DFT results

At the r²SCAN+rVV10 level, Ag1 Bi5 Ca5 Mn2 (space group No. 5) shows a total magnetic moment per atom of 0.00 Bohr magnetons per atom.
At the r2SCAN meta-GGA level, Ga1 Mn3 (space group No. 221) (remark: the magnetic order is undecided) shows a total magnetic moment per atom of 0.00 Bohr magnetons per atom. Measurements on Ga1 Mn3 (tetragonal D0_22, I4/mmm) find a saturation moment per atom of 0.25 μB (approximate value).
At the r2SCAN meta-GGA level, Nb1 Rh2 Sb1 (space group No. 139) shows a total magnetic moment per atom of 0.00 Bohr magnetons per atom.
According to r2SCAN meta-GGA, Cr1 Mn2 Te4 V1 (space group No. 15) (remark: the magnetic order is undecided) has a total magnetic moment per atom of 0.12 Bohr magnetons per atom.
According to r2SCAN meta-GGA, Al8 Mn4 U1 (space group No. 139) has a total magnetic moment per atom of 0.62 Bohr magnetons per atom.
At the DFT (PBE) level, cesium hexafluorobromate(V) (CsBrF₆) (space group No. 166) shows a total magnetic moment per atom of 0.00 Bohr magnetons per atom.
At the HSEsol level, Br6 Cs2 I1 Sb1 (space group No. 225) shows a total magnetic moment per atom of 0.00 Bohr magnetons per atom.
According to DFT (PBE), Eu1 Gd1 Rb1 S3 (space group No. 156) has a total magnetic moment per atom of 0.00 Bohr magnetons per atom.
According to r2SCAN meta-GGA, Np2 Ru2 Sn1 (space group No. 127) has a total magnetic moment per atom of 1.24 Bohr magnetons per atom.
At the r2SCAN meta-GGA level, H5 Pr1 Pt1 (space group No. 26) (remark: 4f moments left out) shows a total magnetic moment per atom of 0.00 Bohr magnetons per atom.
According to r2SCAN meta-GGA, ScCr2 (space group I4122) has a total magnetic moment per atom of 0.00 Bohr magnetons per atom.
According to r²SCAN+U, Fe3 Mn2 O8 V1 (space group No. 8) has a total magnetic moment per atom of 0.21 Bohr magnetons per atom.
At the r2SCAN meta-GGA level, Pd1 Rh1 Y2 (space group No. 225) shows a total magnetic moment per atom of 0.00 Bohr magnetons per atom.
According to r2SCAN meta-GGA, C14 Laves phase CaCd₂ has a total magnetic moment per atom of 0.00 Bohr magnetons per atom.
According to HSEsol, Cs3 P5 Si3 (space group No. 25) has a total magnetic moment per atom of 0.00 Bohr magnetons per atom.
According to r²SCAN+rVV10, Cs2CuInBr6 (space group Fm-3m) has a total magnetic moment per atom of 0.00 Bohr magnetons per atom.
According to r2SCAN meta-GGA, Ga1 Gd1 H1 (space group No. 63) has a total magnetic moment per atom of 0.00 Bohr magnetons per atom.
At the r2SCAN meta-GGA level, C1 Cr1 Ga1 Mn1 (space group No. 160) shows a total magnetic moment per atom of 1.21 Bohr magnetons per atom.
At the r²SCAN+rVV10 level, ordered SbTe₀.₅Se₀.₅ (space group No. 156) shows a total magnetic moment per atom of 0.00 Bohr magnetons per atom.
According to DFT (PBE), Hf1 Os1 Re1 (space group No. 63) has a total magnetic moment per atom of 0.00 Bohr magnetons per atom.
At the r²SCAN+rVV10 level, Ag1 Se4 Ti1 V1 (space group No. 10) shows a total magnetic moment per atom of 0.29 Bohr magnetons per atom.
At the r2SCAN meta-GGA level, Cd1 Cl6 Cs2 Ge1 (space group No. 225) shows a total magnetic moment per atom of 0.00 Bohr magnetons per atom.
At the r2SCAN meta-GGA level, Cu1 Pb1 Pr1 (space group No. 194) (remark: 4f moments left out) shows a total magnetic moment per atom of 0.00 Bohr magnetons per atom.
At the r²SCAN+D3 level, Br3 H3 N1 P1 (space group No. 8) shows a total magnetic moment per atom of 0.00 Bohr magnetons per atom.